1. monoclinic HfO2(010) between TiN(001) electrodes with 7.5 more O per nm², Hf atom (bonded to 6 O at 1.99 to 2.17 Å; 2.0 Å from the defect's centre; 3.1 Å into the monoclinic HfO2(010) from the electrode's outer plane) at an O vacancy (4.1 Å into the monoclinic HfO2(010) from the electrode's outer plane) in a stack: r²SCAN ΔSCF (remark: atoms' shifts narrowly missed their lab check; one small model of the interface; includes a wider rearrangement of the stack; atoms move off their sites; the defect has rebonded away from its first site; a lower structure may be missing; the shift's zero is unsure by a few tenths of an eV; the frozen core made Hf's shifts 21% too large in test molecules) core-level Hf 4f binding-energy shift (relative to the mean line 3 to 5.5 Å from the metal in the monoclinic HfO2(010) without the defect) 0.11 eV
2. 4H-SiC, B_{Si}-C_{Si}, 4H polytype, charge 0, spin 1/2, on the quasi-cubic site of Si and the quasi-cubic site of Si, about C1 symmetry: PBEsol on HSE06 geometries net spin on all the B atoms 0.02 electrons, net spin on all the C atoms 0.89 electrons, net spin on all the Si atoms 0.09 electrons
3. amorphous In-Ga-Zn-O (In:Ga:Zn = 2:1:3), O atom (bonded to 3 In and 1 Zn; 3.43 Å from the defect) at an O vacancy (charge +2; the missing O was bonded to 1 Ga and 2 Zn; nearest metals Zn at 2.0 Å, Ga at 2.4 Å, Zn at 2.7 Å, Zn at 2.8 Å and Ga at 3.3 Å): HSE06 on r²SCAN geometries (remark: such values missed their lab check; a learned potential made the glass; includes a lasting rearrangement of the glass) quadrupole coupling C_Q of ¹⁷O 4.58 MHz
4. amorphous In-Ga-Zn oxide (In:Ga:Zn = 5:1:6), O atom (neighbours Zn at 1.83 Å (which has 3 O), Zn at 1.89 Å (4 O), Zn at 2.00 Å (4 O); 2.74 Å from the defect) at an O vacancy (charge +1; the missing O was bonded to 2 In and 2 Zn; nearest metals Zn at 2.1 Å, In at 2.1 Å, Zn at 2.2 Å, In at 2.3 Å and Ga at 3.7 Å): DFT-r2SCAN (remark: a learned potential made the glass; the structure isn't a minimum in HSE06; it may ionize in a larger cell; this form is never the stable one in HSE06) net s spin on the atom (in its PAW sphere) 0.005 electrons, net p spin on the atom (in its PAW sphere) 0.030 electrons
5. SiO₂ (amorphous) on Ga₂O₃(001) (β phase), O atom (bonded to 2 Si at 1.60 to 1.64 Å with an angle of 118°; 1.5 Å into the amorphous SiO2 from the interface) in a stack: HSE06 ΔSCF (remark: atoms' shifts narrowly missed their lab check; one small model of the interface; includes this model's interface dipole) core-level O 1s binding-energy shift (relative to the mean line inside the β-Ga2O3) 0.84 eV
6. N adatom on Rh(111) at an hfac precoverage of 1.3×10¹⁴ cm⁻², 1.57 nm² cell, hfac: hexafluoroacetylacetonate: r²SCAN+rVV10//rev-vdW-DF2 (remark: the same calculation in rev-vdW-DF2 missed its lab check on clean surfaces; the slab's lower magnetic state isn't used; the clean surface's cell may differ in width) change in adsorption energy from the clean surface (positive if weaker) 0.06 eV
7. hydroxylated (-111) surface of monoclinic ZrO₂ with 4.5 bridging OH groups per nm², surface O atom (bonded to H and Zr, and to Zr of the adsorbate; 0.4 Å above the adsorbate-free surface's top heavy atom) beside the adsorbed product of the step O-H* + ZrBr4 → O-ZrBr3* + HBr, coverage 0.75 per nm²: r²SCAN on r²SCAN+rVV10 geometries (remark: the product may have lower forms) Bader charge of O (ground state) -1.33 e, Bader charge of O (with the core hole, counting its charge) -0.85 e
8. Ge(100)-(2×1), with one H on each dimer atom, etch step (*Ge)2(*GeH)GeH + Br(g) → (*Ge)2(*GeH)Ge• + HBr(g) (Br• taking H), 1.28 nm² cell: HSE06-D3(BJ)//r²SCAN+rVV10 (remark: not checked against measurements; the path is probably at a poor site; without the halogen atom's spin-orbit coupling) reaction energy (from the separated reactants to the separated products) -0.82 eV, reaction energy (from the separated reactants to the adsorbed products, before desorption) -1.16 eV
9. α-Al₂O₃ [R-3c], Ga_{Al}-Oᵢ, charge +1, spin 1/2, about C1 symmetry, nucleus: Al with 6 O at 1.80 to 2.03 Å, 2.77 Å from the atom with the most spin: DFT-HSE06 (remark: the isotropic part lacks core polarization) isotropic ²⁷Al hyperfine coupling a 1.02 MHz, axial ²⁷Al hyperfine coupling b (A∥ = a + 2b) 1.28 MHz
10. amorphous InGaZnO₄ cooled from the melt at 3 K/ps, O atom (bonded to 2 In and 1 Ga; to 2 In, 1 Ga and 1 Zn without the defect; 1.50 Å from the defect) at interstitial H (charge +1; as a hydroxyl; nearest metals Zn at 2.3 Å, Zn at 2.4 Å, Zn at 2.5 Å, Ga at 2.6 Å and In at 2.9 Å): DFT-r2SCAN (remark: not checked against measurements; a learned potential made the glass; includes a lasting rearrangement of the glass; without the cell's charged background, about 0.2 eV higher per unit of positive charge; with the core hole its sign may differ) initial-state O 1s binding-energy shift (relative to its element's mean in the defect-free film) -0.04 eV, initial-state O 1s binding-energy shift (relative to the same atom without the defect) 0.00 eV
11. cubic InP [F-43m], Ge_{P} center, charge 0, spin 1/2, about C1 symmetry, nucleus: Ge with 4 In at 2.57 to 2.70 Å, part of the defect and with the most spin: PBEsol on HSE06 geometries (remark: sensitive to the k-mesh; the isotropic part lacks core polarization) isotropic ⁷³Ge hyperfine coupling a 0.97 MHz, axial ⁷³Ge hyperfine coupling b (A∥ = a + 2b) -10.2 MHz
12. Hf₀.₅Zr₀.₅O₂ (polar orthorhombic, No. 29) doped with Ge and Ce on 6.25% and 6.25% of the cation sites respectively, stress-free, one quasi-random Hf14Zr14Ge2Ce2O64 cell, uniform polarization reversal with the polar and spacer layers swapping roles: DFT-r2SCAN (remark: not checked against measurements; another path to the same state is lower) switching barrier 31.2 meV per formula unit
13. zinc-blende ZnS [F-43m], interstitial C, with the pure elements as reservoirs: DFT-HSE06 (remark: a lower state may be missing; not checked against measurements) formation energy with Fermi level at valence band top (charge -1) 8.30 eV, formation energy with Fermi level at valence band top (charge -2) 11.35 eV
14. clean tantalum (110) surface, ordered monolayer of the amine C12H27N (R-NH2 → RNH2*, R = dodecyl), 3.72 molecules per nm², 2 per cell: BEEF-vdW on rev-vdW-DF2 geometries (remark: not checked against measurements) reaction energy per molecule (from the uncoated surface and the gas, negative if favourable) -1.51 eV, work function of the uncoated surface 5.01 eV
15. pristine W(100), one impact of a neutral 15 eV He atom, incident along the normal, on a line that passes 1.18 Å from W at the top and 1.37 Å from W 1.5 Å below the top, slab at 0 K, depths below the host's highest atom, negative above it: r²SCAN molecular dynamics (remark: one trajectory, not a mean) gain in potential energy (at 614.8 fs) 8.72 eV
16. GaF₃ in the amorphous phase, reaction Ga* + NH3(g) → Ga(NH3)* at a top Ga atom (originally bonded to 5 F), 1.39 nm² cell: ωB97M-V//r²SCAN+rVV10 (remark: not checked against measurements; one site of one small amorphous model) reaction energy of the ligand's uptake -1.59 eV
17. quartz (SiO₂) [P3₂21], Mg_{Si}-Liᵢ, in its lowest form at each charge: DFT-HSE06 (remark: not checked against measurements) transition level above valence band (0/-1) 2.00 eV, pressure coefficient of the transition level's height above the valence band (0/-1) -3 meV/GPa, pressure coefficient of the transition level's depth below the conduction band (0/-1) 108 meV/GPa
18. interstitial F atom beneath the ZrSi₂(021) surface with Si termination, axes c < a < b, the most weakly bound atom of an adsorbed layer of 4.9 F atoms/nm² (3 per cell), with the others left on the surface, most stable site up to 2.58 Å deep: rev-vdW-DF2 (remark: metastable, as a structure with another adatom moved lies lower) vibrational frequency of F in the fixed host (lowest of three modes) 209 cm⁻¹, vibrational frequency of F in the fixed host (middle of three modes) 243 cm⁻¹, vibrational frequency of F in the fixed host (highest of three modes) 487 cm⁻¹
19. SrF2(111), reaction Sr* + 2 F* + 2 SiBr4(g) → Sr vacancy + SrBr2(g) + 2 SiFBr3(g) at a top Sr atom (originally bonded to 7 F), 1.29 nm² cell: rev-vdW-DF2//r²SCAN+rVV10 (remark: r2SCAN+rVV10 missed its lab check on which materials etch) overall reaction energy per atom removed 4.69 eV
20. hexagonal Ti [P6₃/mmc], isolated 0.51 nm thick (10-10) slab, 4 atomic layers, both faces Ti-terminated and cut 0.85 Å above the next layer: DFT-r2SCAN (remark: not checked against measurements; magnetic here, unlike the bulk, perhaps spuriously) excess energy over the bulk crystal (0 K) 0.908 eV/atom, excess energy per nominal surface area (0 K) 2.14 J/m²
21. added Mo atom in a-Ta₃N₅, charge +3, Fermi level at mid-gap, mean over cells' lowest sites: DFT-r2SCAN (remark: not checked against measurements; a learned potential made the glass) solution energy (against bulk Mo) -1.84 eV, solution energy (against a free Mo atom) -7.45 eV
22. non-crystalline Ga-Zn oxide of metal composition Ga:Zn = 1:2, Zn atom (bonded to 5 O at 1.99 to 2.23 Å), defect-free, quenched sample 4: DFT-r2SCAN (remark: such values missed their lab check; a learned potential made the glass) quadrupole coupling C_Q of ⁶⁷Zn 16.2 MHz, field-gradient asymmetry η 0.34
23. GaSb:O (F-43m, [O] = 1.1×10²¹ cm⁻³, 6.25% of the Sb sublattice), periodic array of neutral dopants, at the undoped r2SCAN+rVV10 lattice, site symmetry 3m, no spin-orbit coupling: HSE06 on r²SCAN geometries (remark: not checked against measurements; another form is close in energy, and other methods may prefer it; its carriers are neither clearly free nor bound) calculated mean energy of the impurity band in the gap (above the valence band edge) 0.87 eV, calculated bottom of the impurity band in the gap (above the valence band edge) 0.00 eV, calculated top of the impurity band in the gap (above the valence band edge) 1.04 eV, filling of the impurity band in the gap 50 %, share on O of the impurity band in the gap 5 %, share on O's neighbors of the impurity band in the gap 31 %
24. GaN(10-10) surface with one NH₂ bonded to each topmost Ga atom and one H to each topmost N atom, reaction N-H* + InMe3 → N-InMe2* + CH4 (first ligand exchange), 0.99 nm² cell: r²SCAN+rVV10 highest occupied level of the slab (before the step, relative to vacuum) -5.08 eV, lowest unoccupied level of the slab (before the step, relative to vacuum) -2.52 eV, change in the cell's outward dipole (at the transition state, from the surface before the step) -0.48 e Å